Simulation summary

Crystal	System	Method	Remark	Result
amorphous SiO2 on amorphous InGaZnO4	O vacancy with added N (charge +3; spin moment 2 μB; 0.2 Å into the amorphous InGaZnO4 from the interface; nearest its centre are N at 0.0 Å, O at 1.2 Å and In at 2.3 Å) in a stack	PBEsol on HSE06 geometries	atoms' shifts narrowly missed their lab check; one small model of the interface; includes a wider rearrangement of the stack; atoms move off their sites	defect-induced ΔEB(O 1s) (initial state, one atom 3.2 Å from the defect center, lower of 2 distinct values there) 0.58 eV; initial-state contribution to the defect-induced O 1s binding-energy shift ΔEB of an individual atom 3.2 Å from the defect center (algebraically higher of 2 distinct shifts at that distance) 1.63 eV; defect-induced O 1s BE shift in the initial-state approximation (one atom, 3.3 Å from the defect center) 0.43 eV; defect-induced ΔEB(O 1s) (initial state, one atom 3.4 Å from the defect center, lower of 2 distinct values there) 0.54 eV; initial-state contribution to the defect-induced O 1s binding-energy shift ΔEB of an individual atom 3.4 Å from the defect center (algebraically higher of 2 distinct shifts at that distance) 0.92 eV; defect-induced Zn 2p BE shift in the initial-state approximation (one atom, 3.4 Å from the defect center) 0.59 eV
a-Al₂O₃ on a-SiO₂	interstitial H (charge +1; 1.9 Å into the amorphous SiO2 from the interface; nearest its centre are H at 0.0 Å, O at 1.0 Å and O at 2.2 Å) in a stack	PBEsol on HSE06 geometries	atoms' shifts narrowly missed their lab check; one small model of the interface	defect-induced ΔEB(O 1s) (initial state, one atom 3.5 Å from the defect center, lower of 2 distinct values there) 0.67 eV; defect-induced O 1s XPS binding energy shift in the initial-state approximation, averaged over the 2 atoms forming the higher-valued of 2 sets located 3.5 Å from the center of the defect 0.76 eV; defect-induced Si 2p BE shift in the initial-state approximation (one atom, 3.6 Å from the defect center) 0.64 eV
metal-insulator-metal stack (amorphous SiO₂, Ru(0001) electrodes, O excess of 1.1 atoms/nm²)	O vacancy (3.8 Å into the amorphous SiO2 from the electrode's outer plane; nearest its centre are Si at 1.3 Å, Si at 1.3 Å and O at 2.3 Å) in a stack	PBEsol on r²SCAN geometries	atoms' shifts narrowly missed their lab check; one small model of the interface	defect-induced O 1s BE shift without final-state effects (one atom 2.5 Å from the defect center, maximum signed value of the 3 site types there) 0.09 eV; defect-induced O 1s BE shift in the initial-state approximation (one atom, 3.5 Å from the defect center) 0.02 eV; defect-induced O 1s BE shift in the initial-state approximation (one atom, 3.6 Å from the defect center) -0.05 eV; defect-induced Si 2p BE shift in the initial-state approximation (one atom, 3.8 Å from the defect center) 0.10 eV; defect-induced Ru 3d BE shift in the initial-state approximation (one atom, 3.8 Å from the defect center) -0.02 eV; defect-induced ΔEB(Si 2p) (initial state, one atom 3.9 Å from the defect center, lower of 2 distinct values there) -0.01 eV
m-HfO₂(001) on a-SiO₂	O vacancy (charge 0; 1.5 Å into the monoclinic HfO2 from the interface; nearest its centre are Hf at 2.0 Å, Hf at 2.1 Å and Hf at 2.3 Å) in a stack	PBEsol on HSE06 geometries	atoms' shifts narrowly missed their lab check; one small model of the interface	defect-induced O 1s BE shift in the initial-state approximation (one atom, 3.6 Å from the defect center) 0.01 eV; defect-induced Hf 4f BE shift in the initial-state approximation (one atom, 3.9 Å from the defect center) 0.01 eV